Computed values

compound; symmetry; method; formation enthalpy [eV per atom]
Au4Re3Ta6Ti2Hf4; Cmmm; DFT (PBEsol); -0.34